First-principles data

We ran r2SCAN on P at the Σ5 (001) twist grain boundary in fcc Rh (one solute atom per 0.72 nm²) (remark: not checked against measurements) and found that its ΔE_seg,FS from substitutional bulk Rh, minimum-energy site on either fracture surface, negative if bound is -2.71 eV.
We ran r2SCAN on zinc at the coincidence-lattice interface of rhodium (111) with the (0001) face of β-phase Si3N4 (1 solute per 1.56 nm², 25:3 surface unit cell match, twist angle 30°, Si3N4 strain 2% and 2%) (remark: not checked against measurements; an idealized interface, with no sites tried inside the Si3N4; the host has moments that may be an artifact; includes a transfer of charge that parted faces wouldn't have) and found that its E_seg^FS, solute from a bulk substitutional site in Rh to the Si3N4 fracture surface (negative = binding) is 0.42 eV.